With r2SCAN+rVV10, we obtain for Zr<sub>2</sub>N<sub>2</sub>ICl (space group R-3m, #166) a minimum CB to CB+1 separation ΔE<sub>min</sub> around the CBM of 0.00 eV, a minimum splitting between the top two valence bands near the VBM of 0.00 eV and a mean in-plane effective mass of holes m<sub>h</sub>* of 0.49 m₀.
With r2SCAN+rVV10, we obtain for Bi<sub>3</sub>O<sub>2</sub>S<sub>3</sub> (space group I4/mmm, #139) a minimum CB to CB+1 separation ΔE<sub>min</sub> around the CBM of 0.00 eV, a minimum splitting between the top two valence bands near the VBM of 0.16 eV and a mean in-plane effective mass of holes m<sub>h</sub>* of 0.72 m₀.